Calculated properties

crystal & system & functional & remark & result \\
\hline
(Mg, Nb) co-doped monoclinic HfO$_2$ (P21/c) with 6.25% Mg and 12.5% Nb on the cation sites & fully relaxed Hf$_{26}$Nb$_4$Mg$_2$O$_{64}$ supercell, one special quasi-random structure & LDA & not checked against measurements & calculated E$_{gap}$ (counting any defect levels) 3.0 eV \\
Ga/Sb co-substituted anatase TiO$_2$ with 1 Ga and 1 Sb on the Ti sublattice per 16 f.u. & configuration: lowest-energy found, stress: none, space group: Pm & HSE06 on r2SCAN+rVV10 geometries & not checked against measurements & calculated E$_{gap}$ 3.8 eV \\
a 5-layer stack of MoSe2 in AbA CaC BcB CaC AbA stacking & sites lettered from the bottom, anions in capitals & HSE06 on r2SCAN+rVV10 geometries & not checked against measurements & calculated E$_{gap}$ 1.5 eV \\
wurtzite ZnO with 4.17% Na and 4.17% Y on the cation sublattice & zero external stress, single Zn$_{44}$Na$_2$Y$_2$O$_{48}$ SQS cell, concerted ferroelectric switching via layered hexagonal geometry & HSE06 on r2SCAN+rVV10 geometries & - & calculated E$_{gap}$ (at the transition state) 2.7 eV \\